First-principles data

With ωB97M-V with measured sublimation enthalpies and rev-vdW-DF2's formation energy of the solid, we obtain for the reaction Co(iPr-dad)2(g) + 3/2 Al(CH3)2Cl(g) → CoAl(s) + 1/2 AlCl3(g) + 13/6 CH3CHCH2(g) + 5/2 C2H4(g) + 4 HCN(g) + 7/2 CH4(g) (iPr-dad: 1,4-diisopropyl-1,4-diazabutadiene) (remark: this method missed its lab check) a reaction enthalpy at 298 K of 4.59 eV. Calculations on an O atom (bonded to 4 Zn; 2.79 Å from the defect) at interstitial H (charge -1; as H on metal; nearest metals Zn at 1.7 Å, Zn at 1.7 Å, Zn at 2.2 Å, Zn at 2.8 Å and Zn at 3.4 Å) in amorphous Ga-Zn oxide (Ga:Zn = 1:5) with r2SCAN meta-GGA (remark: not checked against measurements; a learned potential made the glass; usually not the lowest form at this charge; without the cell's charged background, about 0.2 eV higher per unit of positive charge; with the core hole its sign may differ) yield an initial-state O 1s binding-energy shift (relative to its element's mean in the defect-free film) of 0.47 eV and an initial-state O 1s binding-energy shift (relative to the same atom without the defect) of -0.20 eV. With optB88-vdW//rev-vdW-DF2, we obtain for the decomposition of surface-bound CH3OH to surface-bound CH2OH and H on Ru(10-15) with 5.9 coadsorbed C2H5 per nm² (A = 1.35 nm²) (remark: the same calculation in rev-vdW-DF2 missed its lab check on clean surfaces' barriers; the layer rearranges into a higher form than its reference, and a lower one may exist; the layer rearranges into a lower form than its reference; the layer has a lower arrangement that the search missed; the barrier may be too high, as the path starts above the reactants' lowest state; the search may have missed a lower arrangement of the layer) a reverse activation barrier from the separately adsorbed products of 1.04 eV. With transition-state theory on PBEsol, we obtain for Hf/V(110), single adatom at a close-packed step (remark: the same calculation in r2SCAN+rVV10 missed its lab check on barriers) a rate per path of descending the step by a hop (25 °C) of 9.8e-11 s⁻¹, a rate per path of descending the step by a hop (100 °C) of 2.7e-06 s⁻¹, a rate per path of descending the step by a hop (250 °C) of 0.31 s⁻¹ and a rate per path of descending the step by a hop (400 °C) of 190 s⁻¹.